Computed values

r2SCAN predicts that the (10-11) surface of Co3Sn4 (space group R-3m) (10.3 Å film) has a specific surface energy of 1.18 J m⁻².
BEEF-vdW gives the (010) surface of Y6PdCu5 (space group Cmmm) (21.8 Å film) (remark: doubtful: it includes the strain energy of another functional's geometry) a specific surface energy of 1.15 J m⁻².
N12 predicts that the intermetallic In2Al(010) surface (space group No. 70) (9.7 Å thick film) (remark: doubtful: it includes the strain energy of another functional's geometry) has a specific surface energy of 0.65 J m⁻².
PBEsol predicts that the (010) surface of Cd2SeTe (space group Cm) (11.1 Å film) has a specific surface energy of 0.25 J m⁻².
PBEsol gives the mitrofanovite Pt3Te4(11-20) surface (8.0 Å thick film) a specific surface energy of 0.96 J m⁻².
PBEsol gives the intermetallic Zr4AgZn(101) surface (space group No. 123) (9.4 Å thick film) a specific surface energy of 1.91 J m⁻².
HSE06 predicts that a (001)-oriented surface of niobium nickel phosphide NbNi4P2 (space group No. 136) (5.3 Å thick film) (remark: doubtful: it includes the strain energy of another functional's geometry) has a specific surface energy of 2.15 J m⁻².
PBEsol predicts that the Cs3Cl2Br(11-20) surface (space group No. 164) (12.4 Å thick film) has a specific surface energy of 0.19 J m⁻².
MACE-MPA-0 (machine-learned potential) gives the intermetallic PtNi3(010) surface (space group No. 12) (3.9 Å thick film) a specific surface energy of 2.10 J m⁻².
MACE-MPA-0 (machine-learned potential) predicts that the MgSbSe2I(010) surface (space group No. 12) (4.0 Å thick film) has a specific surface energy of 0.16 J m⁻².
MACE-MPA-0 (machine-learned potential) predicts that the (100) surface of LaPtRhGe2 (space group P4/nmm) (4.3 Å film) has a specific surface energy of 1.00 J m⁻².
PET-MAD-S 1.6 (machine-learned potential) gives a (101)-oriented surface of zirconium germanide Zr2Ge (space group No. 140) (4.2 Å thick film) a specific surface energy of 1.80 J m⁻².
MEAM (force field) predicts that the intermetallic Pt7Cu5(010) surface (space group No. 12) (12.1 Å thick film) has a specific surface energy of 2.12 J m⁻².
r2SCAN+D3(BJ)-ATM gives a (11-20)-oriented surface of hafnium gallium nitride Hf2GaN (space group No. 160) (7.9 Å thick film) (remark: doubtful: it includes the strain energy of another functional's geometry) a specific surface energy of 2.24 J m⁻².
PBEsol predicts that a (101)-oriented surface of copper zinc chloride Cu2ZnCl4 (space group No. 121) (14.2 Å thick film) has a specific surface energy of 0.10 J m⁻².
HSE06 gives the (100) surface of GaAl4PSb4 (space group Imm2) (4.3 Å film) a specific surface energy of 0.50 J m⁻².
MEAM (force field) gives the (100) surface of Fe3Pt (space group I4/mmm) (7.3 Å film) a specific surface energy of 2.69 J m⁻².
PET-OMAD-S (machine-learned potential) predicts that the (11-20) surface of InAl2BAs4 (space group R3m) (9.8 Å film) has a specific surface energy of 0.44 J m⁻².
r2SCAN predicts that a (010)-oriented surface of hafnium niobium cobalt silicide HfNbCoSi2 (space group No. 12) (3.8 Å thick film) has a specific surface energy of 2.57 J m⁻².
r2SCAN predicts that the intermetallic CaMgLaAg(110) surface (space group No. 99) (5.3 Å thick film) has a specific surface energy of 0.73 J m⁻².
r2SCAN+SOC predicts that the (001) surface of Nb3WMo8 (space group Immm) (4.7 Å film) (remark: doubtful: it includes the strain energy of another functional's geometry) has a specific surface energy of 3.75 J m⁻².
HSE06 predicts that the intermetallic Nb2Ru3In(110) surface (space group No. 123) (4.5 Å thick film) (remark: doubtful: it includes the strain energy of another functional's geometry) has a specific surface energy of 1.95 J m⁻².
r2SCAN+rVV10 predicts that the Si4CGe3(11-20) surface (space group No. 156) (5.5 Å thick film) (remark: doubtful: it includes the strain energy of another functional's geometry) has a specific surface energy of 0.91 J m⁻².
PBEsol predicts that the (100) surface of MoIr8 (space group I4/mmm) (16.3 Å film) has a specific surface energy of 3.43 J m⁻².
PET-MAD-S 1.6 (machine-learned potential) gives the intermetallic YAu2(001) surface (space group No. 139) (17.9 Å thick film) a specific surface energy of 1.24 J m⁻².
LDA predicts that the intermetallic TiNbV(110) surface (space group No. 129) (8.9 Å thick film) (remark: doubtful: it includes the strain energy of another functional's geometry) has a specific surface energy of 2.24 J m⁻².
r2SCAN gives the intermetallic BaSr8Ca4(100) surface (space group No. 87) (22.1 Å thick film) a specific surface energy of 0.45 J m⁻².
LDA predicts that the eta-TiNi3(0001) surface (10.3 Å thick film) (remark: doubtful: it includes the strain energy of another functional's geometry) has a specific surface energy of 2.68 J m⁻².
r2SCAN predicts that the ordered YAs0.5Sb0.5(11-20) surface (space group No. 194) (8.3 Å thick film) has a specific surface energy of 1.12 J m⁻².
PBEsol predicts that a (001)-oriented surface of lanthanum iridium germanide LaIrGe2 (space group No. 63) (4.4 Å thick film) has a specific surface energy of 1.17 J m⁻².
PBEsol predicts that the intermetallic HfTa2Mn3(110) surface (space group No. 123) (6.5 Å thick film) has a specific surface energy of 2.91 J m⁻².
r2SCAN+SOC gives the (101) surface of Sr2SbBr (space group I41/amd) (11.6 Å film) a specific surface energy of 0.41 J m⁻².